DFT results

| Formula | Space group | Method | Result |
|---|---|---|---|
| ScIn₂AlN₄ | P2/m | PBEsol | transverse speed of sound in a polycrystal 4.216 km/s; elastic Debye temperature 623.1 K |
| MgZnCd₂Te₄ | Pm | PBEsol | electron effective mass 0.09 m_e |
| Zn₄SSe₂Te | I4̄ | PET-OMat-S (machine-learned potential) | elastic constant C44 36.34 GPa; Poisson's ratio (Hill average) 0.288; longitudinal speed of sound in a polycrystal 4.245 km/s; transverse speed of sound in a polycrystal 2.318 km/s; elastic Debye temperature 266.4 K |
| Hf2SnS5Te | P1 | rVV10 | lowest optical phonon at the zone centre (negative if imaginary) 42.09 cm⁻¹ |